According to rev-vdW-DF2//r²SCAN+rVV10, the reaction 1/2 H2(g) → H(surface) on initially bare GaAs(110), after adsorbing 8.9 H per nm² (1.35 nm² cell) (remark: r2SCAN+rVV10 missed its lab check on metals) has a cumulative average reaction energy up to this coverage, starting from zero of -0.08 eV and a mean energy change of the reaction on going from 5.9 nm⁻² to this coverage of -0.13 eV. At the HSE06 level, a silicon vacancy close to the interface between a SiO2 overlayer and 4H-SiC(11-20) (0.7 Å into the 4H-SiC from interface 1, at a site bonded to 3 C + 1 O, Fermi level at the VBM of 4H-SiC, against Si) (remark: one site in one model; not checked against measurements) shows an E_form(q = -2) of 11.75 eV and an E_form(q = -3) of 14.80 eV. At the optB88-vdW//rev-vdW-DF2 level, the reaction Ru(hfac)2(CO)2* → Ru(CF3C(O)CC(CF3)O)(hfac)(CO)2* + H* on Ru(0001) precovered with 3.8 NH per nm² (1.59 nm² cell, hfac: hexafluoroacetylacetonate) (remark: the same calculation in rev-vdW-DF2 missed its lab check on clean surfaces' barriers; any barrier to entering the layer is left out) shows a TS energy vs. gas-phase reactant of -2.00 eV. According to a collision-limit estimate on ωB97M-V//PBE0-D3(BJ), the gas-phase reaction [La(OMe)3]2 → 2 La(OMe)3 (remark: not checked against measurements) has a log10 of the upper limit to the high-pressure-limit rate constant (s⁻¹) at 300 °C of -0.1 and a log10 of the upper limit to the high-pressure-limit rate constant (s⁻¹) at 400 °C of 2.7. According to RPBE, diffusion of the pair of substitutional S and a vacancy on Si sites along the coincidence interface of C54 TiSi2(001) with N-terminated wurtzite AlN(000-1) (matched at 4:9 surface cells, rotated by 0.1°, AlN strained by 2.5% and 1.9%, with a the shortest axis and c the longest) (remark: the same calculation in r2SCAN missed its lab check; an idealized interface) has a defect segregation energy with respect to bulk TiSi2 (negative = bound) of -1.87 eV. At the r²SCAN+rVV10 level, the reaction Si2Cl6(g) → SiCl3* + SiCl3* (dissociative adsorption) at the two atoms of one dimer (bare Ge and bare Ge) on otherwise H-terminated Ge(001)-(2×1) (surface supercell of 2.56 nm²) shows a change in the pre-reaction adsorption energy on including ZPE of 0.01 eV. According to HSE06, W on In's site next to interstitial F in InGaZnO4 in P2/m (Ga and Zn ordered in rows, charge +1, spin 1/2, on the In site with 6 O at a mean 2.19 Å, about Cs symmetry, nucleus: F with 2 In at 2.19 Å, 3 O at 2.21 to 2.46 Å and 1 Ga at 2.33 Å, part of the defect, 3.52 Å from the atom with the most spin) (remark: sensitive to the k-mesh; rough, as it's sensitive to the k-mesh; in a test radical the isotropic part was over 25% off the all-electron value) has a ¹⁹F isotropic hyperfine interaction A_iso of -5.14 MHz and an anisotropic hf coupling A_aniso of ¹⁹F (A∥ = A_iso + 2A_aniso) of -2.61 MHz. At the HSE06 level, the (F(i) + P(Si)) complex in 4H-SiC in P63mc (4H polytype, charge +1, spin 1/2, on the quasi-cubic site of Si, about C1 symmetry, nucleus: F with 1 Si at 1.64 Å, part of the defect, 2.02 Å from the atom with the most spin) (remark: this charge is never the stable one; in a test radical the isotropic part was over 25% off the all-electron value) shows a ¹⁹F isotropic hyperfine interaction A_iso of 705 MHz and an anisotropic hf coupling A_aniso of ¹⁹F (A∥ = A_iso + 2A_aniso) of 152 MHz. According to RPBE//rev-vdW-DF2, the reaction Al(CH3)2F* → Al(CH3)2* + F* on Al-terminated Ni2Al3(10-11) has a forward activation barrier from the adsorbed reactant of 0.49 eV and a TS energy vs. gas-phase reactant of -0.62 eV. At the PBEsol on HSE06 geometries level, the (Cl(O) + C(O)) complex in monoclinic ZrO2 (charge 0, spin 1/2, on the O site with 4 Zr at a mean 2.21 Å and the O site with 3 Zr at a mean 2.09 Å, about C1 symmetry, nucleus: Cl with 3 Zr at 2.43 to 2.58 Å, 1 C at 2.49 Å and 3 O at 2.67 to 2.78 Å, part of the defect, 2.49 Å from the atom with the most spin) (remark: this charge is never the stable one; the isotropic part lacks core polarization; in a test radical the isotropic part was over 25% off the all-electron value) shows a Fermi contact term for ³⁵Cl of 62.0 MHz and a b(³⁵Cl) (with A∥ = a + 2b) of 17.8 MHz. According to r²SCAN+rVV10 on rescaled rev-vdW-DF2 geometries, Pt in place of one Ni atom 3.4 Å below the ferromagnetic Ni(100) surface (remark: the same calculation in rev-vdW-DF2 missed its lab check on pure metals) has a formation energy of substitutional Pt on the Ni site, referenced to solid Pt and ferromagnetic solid Ni of -0.21 eV and a segregation energy relative to the equivalent site 5.2 Å below the surface (negative if this site is favored) of -0.01 eV. According to r²SCAN-D4/SMD//B3LYP-D4 with no outer waters and a literature proton hydration energy, the aqueous equilibrium [Cr(C5H7O2)(H2O)4]²⁺ ⇌ [Cr(C5H7O2)(OH)(H2O)3]⁺ + H⁺ (ligand, in any protonation state: acetylacetonate) (remark: the same calculation in ωB97M-V/SMD missed its lab check; the method's mean absolute error on like measurements is 4.0 log units) has an acidity constant pK_a at 25 °C of 0.2. According to LAK on r²SCAN geometries, MgZnO2 (Pmc21) with Mo on 3.12% of the Zn sites (6.6×10²⁰ cm⁻³) (ordered alloy, periodic array of neutral dopants, at the undoped r2SCAN lattice, site symmetry 1, no spin-orbit coupling) (remark: not checked against measurements; another form is close in energy, and other methods may prefer it) has an electron–dopant coupling strength (RMS matrix element × cell volume, Δk = 0.56 Å⁻¹, 0.78 eV from the CB edge) of 72 eV Å³. At the rev-vdW-DF2 level, the band of the Si-H stretch of SiH bonded to four Mo (one mode per cell) at the reacting site after the step SiH3* → SiH2* + H* (earlier: SiH4 dissociates at its bond to H) on Mo(110) with no preadsorbed species (simulation cell of 1.1 nm²) (remark: not checked against measurements; the product may have lower forms) shows an integrated IR absorption intensity per cell, polarised along the surface normal of 34 km/mol. At the HSE06-D3(BJ)//r²SCAN+rVV10 level, the etch step *ZnBr + HBr(g) → *ZnBr-Br + H (on 1 S), where Br is shared with Zn (HBr splitting its H-Br bond; once the site has reacted with 1 HBr) on bare zinc-blende ZnS(110) (1.22 nm² cell) (remark: not checked against measurements) shows an adsorption energy of the unreacted molecule (negative = exothermic) of -0.93 eV and a reaction energy relative to the separated reactants of -0.65 eV. At the r2SCAN level, extra H atom at an interstitial site near the amorphous La2O3/amorphous SiO2 interface (interface 1, depth 5.5 Å into a-La2O3, CN(La) = 1 and CN(O) = 1 for charge +2, CN(La) = 4 for charge -1) (remark: one site in one model; includes a wider rearrangement of the stack; the H stays a proton, with its electrons on the stack's own atoms; not converged with the cell's size; its depth differs with its charge; the same calculation in HSE06 missed its lab check) shows a defect effective U parameter centered on charge state +1 of 4.01 eV and a defect effective U parameter centered on charge state 0 of -2.31 eV.